Relaxed structures from a DFT study of vanadium (V, which isn't a vacancy) on La's site in La2O3 (P-3m1)

They can include metastable forms, forms that only their symmetry keeps from distorting, and reference structures, such as a clean host or a free molecule. Many lattices were held, and may come from another functional. Learned potentials proposed many of the starting structures, and made any amorphous part.

A supercell with the defect (47 La, 72 O and 1 V atoms, net moment 2 μB), relaxed in HSE06:
120
Lattice="0 13.6321 0 11.8057 -6.816 0 0 -6.816 -12.254" pbc="T T T"
O 4.21 -6.965 -12.168
O 7.854 -6.821 -12.25
O 1.968 -3.073 -12.181
O 11.531 -0.15 -12.168
O 7.888 -0.006 -12.25
La 0.001 -4.545 -10.78
La 3.934 -4.545 -10.78
La 1.968 5.704 -10.792
La 5.906 -7.948 -10.738
La 9.852 -7.948 -10.747
La 7.861 -4.57 -10.736
La 11.779 -4.518 -10.745
La 1.968 -1.13 -10.746
La 5.889 -1.132 -10.746
La 9.835 -1.132 -10.738
La 7.88 2.246 -10.736
La 3.962 2.298 -10.745
O 1.968 -5.663 -10.153
O 7.921 -9.128 -10.107
O 11.781 -9.093 -10.063
O 9.836 -5.68 -10.097
O 3.96 -2.277 -10.063
O 7.82 -2.313 -10.106
O 5.905 1.136 -10.097
O 1.968 1.215 -10.115
O 0.022 4.535 -10.063
O 3.914 4.535 -10.063
O 5.905 -5.652 -10.047
O 9.836 1.164 -10.047
O 5.922 -7.952 -8.268
O 9.822 -7.949 -8.316
O 0.011 -4.552 -8.307
O 3.925 -4.552 -8.307
O 7.871 -4.55 -8.285
O 11.794 -4.543 -8.297
O 1.967 -1.109 -8.278
O 5.919 -1.133 -8.315
O 9.819 -1.136 -8.268
O 3.947 2.273 -8.296
O 7.871 2.266 -8.285
O 1.967 5.722 -8.338
La 11.793 -9.088 -7.668
La 3.948 -2.272 -7.668
La 7.86 -2.284 -7.656
La 1.968 1.164 -7.694
La 7.881 4.532 -7.656
La 0.02 4.565 -7.669
La 3.915 4.565 -7.669
La 1.968 7.964 -7.666
La 5.892 -5.672 -7.645
La 9.834 -5.692 -7.649
La 5.907 1.124 -7.65
La 9.85 1.144 -7.645
O 1.968 3.468 -6.189
O 7.916 -6.809 -6.08
O 11.749 -6.824 -6.148
O 1.968 -3.378 -6.118
O 5.879 -3.388 -6.121
O 9.852 -3.437 -6.096
O 3.992 -0.008 -6.148
O 7.825 0.008 -6.08
O 5.888 3.379 -6.096
O 9.862 3.429 -6.121
O 0.018 6.801 -6.108
O 3.917 6.8 -6.108
La 11.779 -4.53 -4.699
La 1.968 -1.148 -4.709
La 3.962 2.286 -4.699
La 9.835 -7.947 -4.617
La 7.891 -4.562 -4.584
La 3.936 -4.52 -4.589
La 5.907 -1.131 -4.617
La 9.85 -1.145 -4.59
La 7.85 2.254 -4.584
La 1.968 5.697 -4.621
La 5.891 5.671 -4.59
La -0.001 9.112 -4.588
O 1.967 1.147 -4.177
O 7.885 -2.285 -3.954
O 7.856 4.531 -3.954
O 1.967 7.98 -3.954
O 9.887 -5.653 -3.917
O 3.886 -2.239 -3.935
O 9.842 1.136 -3.948
O 5.854 1.163 -3.918
O 0.003 4.498 -3.937
O 3.932 4.498 -3.937
O 5.899 7.952 -3.948
O 0.05 11.393 -3.934
O 7.894 -4.562 -2.151
O 9.86 -1.151 -2.157
O 5.926 -1.149 -2.214
O 1.968 -0.764 -2.167
V 1.968 1.144 -2.208
O 0.313 2.098 -2.162
O 3.622 2.098 -2.163
O 7.847 2.254 -2.151
O 1.967 5.716 -2.222
O 5.881 5.665 -2.157
O 9.815 5.667 -2.215
O -0.001 9.124 -2.158
O 3.936 9.124 -2.159
La 9.911 -5.71 -1.502
La 7.877 -2.28 -1.532
La 3.924 -2.191 -1.51
La 5.83 1.106 -1.502
La 9.843 1.137 -1.519
La 0.065 4.504 -1.51
La 3.87 4.505 -1.51
La 7.864 4.536 -1.532
La 1.968 7.971 -1.53
La 5.898 7.953 -1.519
La 0.011 11.441 -1.51
O 9.975 -3.489 -0.077
O 5.765 3.326 -0.078
O 1.968 10.399 -0.095
O 5.89 -3.399 -0.004
O 9.851 3.417 -0.004
O 0.007 6.812 -0.013
O 3.928 6.812 -0.013
